DFT results

Task: estimate the HSE06 result for the (11-20) surface of Ta4CN3 (P-6m2) (7.4 Å film).
Answer: density of states N(E) averaged over approximately EF ± 0.2 eV 0.340 states/eV per atom

Q: What does BEEF-vdW give for the (100) surface of Cu8In (I4/mmm) (15.5 Å film) (remark: doubtful)?
A: The density of states N(E) averaged over approximately EF ± 0.2 eV is 0.337 states/eV per atom.

Task: estimate the r2SCAN result for GaIr₂YSi(100) surface (P4/nmm, #129) (t_film = 6.1 Å).
Answer: density of states N(E) averaged over approximately EF ± 0.2 eV 0.461 states/eV per atom

Task: estimate the HSE06 result for Ga₄Sr₃(100) surface (Immm, #71) (t_film = 4.3 Å).
Answer: density of states N(E) averaged over approximately EF ± 0.2 eV 0.381 states/eV per atom

Task: estimate the vdW-DF2 result for K2VBr6 (C2/m).
Answer: density of states N(E) averaged over approximately EF ± 0.2 eV 0.541 states/eV per atom, spin polarisation in the vicinity of the Fermi level 99.80 % and maximum local spin moment 1.290 μ_B

Q: What does MS1 give for Ni₃V(100) surface (Pmmn, #59) (t_film = 8.1 Å)?
A: The density of states N(E) averaged over approximately EF ± 0.2 eV is 0.827 states/eV per atom.

Task: estimate the r2SCAN result for NiHfGe(100) surface (Pnma, #62) (t_film = 6.4 Å).
Answer: density of states N(E) averaged over approximately EF ± 0.2 eV 0.536 states/eV per atom

Task: estimate the r²SCAN+SOC result for Cu₅Sb(010) surface (C2/m, #12) (t_film = 3.7 Å) (remark: doubtful).
Answer: density of states N(E) averaged over approximately EF ± 0.2 eV 0.298 states/eV per atom

Task: estimate the v2-sregTM result for RhCuSrSb₂ (P4/nmm, #129).
Answer: density of states N(E) averaged over approximately EF ± 0.2 eV 0.420 states/eV per atom

Q: What does PBEsol give for AlMoTiC(112̄0) surface (P6₃mc, #186) (t_film = 4.5 Å)?
A: The density of states N(E) averaged over approximately EF ± 0.2 eV is 0.621 states/eV per atom.

Q: What does r²SCAN+SOC give for a two-dimensional structure of ReMoS₃Se (Cm, #8) (1 ML)?
A: The density of states N(E) averaged over approximately EF ± 0.2 eV is 0.520 states/eV per atom.

Task: estimate the r2SCAN result for the (100) surface of YNi2Al2 (I4/mmm) (8.1 Å film).
Answer: density of states N(E) averaged over approximately EF ± 0.2 eV 0.674 states/eV per atom

Q: What does r2SCAN give for the (100) surface of IrO2 (P42/mnm) (4.5 Å film)?
A: The density of states N(E) averaged over approximately EF ± 0.2 eV is 0.860 states/eV per atom.

Task: estimate the HSE06 result for V₅Ti(100) surface (Cmmm, #65) (t_film = 6.5 Å).
Answer: density of states N(E) averaged over approximately EF ± 0.2 eV 0.995 states/eV per atom

Q: What does r2SCAN give for the (10-10) surface of Hf6PdGa2 (P-62m) (20.2 Å film)?
A: The density of states N(E) averaged over approximately EF ± 0.2 eV is 0.891 states/eV per atom.

Task: estimate the HSE06 result for Ga₂Co₂Y (I4/mmm, #139).
Answer: density of states N(E) averaged over approximately EF ± 0.2 eV 0.412 states/eV per atom

Task: estimate the rev-vdW-DF2 result for ZnZr₂Si(010) surface (Amm2, #38) (t_film = 9.5 Å).
Answer: density of states N(E) averaged over approximately EF ± 0.2 eV 0.877 states/eV per atom

Q: What does HSE06 give for NiPtY(101̄0) surface (P6̄2m, #189) (t_film = 11.7 Å)?
A: The density of states N(E) averaged over approximately EF ± 0.2 eV is 0.449 states/eV per atom.

Q: What does PBEsol give for SnInAg(112̄0) surface (R3m, #160) (t_film = 5.0 Å) (remark: doubtful)?
A: The density of states N(E) averaged over approximately EF ± 0.2 eV is 0.535 states/eV per atom.

Q: What does HSE06 give for the (010) surface of Hf3Ti2In (Cmmm) (13.2 Å film)?
A: The density of states N(E) averaged over approximately EF ± 0.2 eV is 1.116 states/eV per atom.

Q: What does PBEsol give for a thin film exposing the (100) face of Sn₃IrLa (slab thickness of about 10 Å, indexed in the ordered cell, Sn atoms nearest the surface replaced with Al)?
A: The density of states N(E) averaged over approximately EF ± 0.2 eV is 0.552 states/eV per atom.

Task: estimate the PBEsol result for TcBa₃O₆(010) surface (C2/m, #12) (t_film = 9.0 Å).
Answer: density of states N(E) averaged over approximately EF ± 0.2 eV 0.608 states/eV per atom

Q: What does HSE06 give for Ru₂LaB₂(010) surface (Fddd, #70) (t_film = 4.5 Å)?
A: The density of states N(E) averaged over approximately EF ± 0.2 eV is 0.449 states/eV per atom.

Q: What does HSEsol give for SnTiScN (P6₃mc, #186)?
A: The density of states N(E) averaged over approximately EF ± 0.2 eV is 0.374 states/eV per atom.

Task: estimate the r2SCAN result for AlZn₂PtY₄(112̄0) surface (R3̄m, #166) (t_film = 7.5 Å).
Answer: density of states N(E) averaged over approximately EF ± 0.2 eV 0.694 states/eV per atom

Task: estimate the r²SCAN+SOC result for Sc₃PTe(010) surface (P2₁/m, #11) (t_film = 7.8 Å).
Answer: density of states N(E) averaged over approximately EF ± 0.2 eV 0.965 states/eV per atom

Q: What does r²SCAN+SOC give for GaGe₂Bi (I4̄2d, #122)?
A: The density of states N(E) averaged over approximately EF ± 0.2 eV is 0.073 states/eV per atom.

Q: What does r2SCAN give for Ni₃TlO₆(010) surface (C2/m, #12) (t_film = 4.2 Å)?
A: The density of states N(E) averaged over approximately EF ± 0.2 eV is 0.820 states/eV per atom.

Q: What does HSE06 give for the (110) surface of MnRh5In4 (P4/mmm) (6.7 Å film)?
A: The density of states N(E) averaged over approximately EF ± 0.2 eV is 0.297 states/eV per atom, the spin polarisation in the vicinity of the Fermi level is -0.73 % and the maximum local spin moment is 4.341 μ_B.

Task: estimate the PBEsol result for SmB₂C₂ (P4/mbm, #127).
Answer: density of states N(E) averaged over approximately EF ± 0.2 eV 1.462 states/eV per atom, spin polarisation in the vicinity of the Fermi level 94.10 % and maximum local spin moment 5.377 μ_B

Task: estimate the HSE06 result for GaZrSe(100) surface (P4/nmm, #129) (t_film = 9.1 Å).
Answer: density of states N(E) averaged over approximately EF ± 0.2 eV 0.459 states/eV per atom

Q: What does PBEsol give for the (11-20) surface of Nb4C2SiGe (P-6m2) (8.0 Å film)?
A: The density of states N(E) averaged over approximately EF ± 0.2 eV is 0.524 states/eV per atom.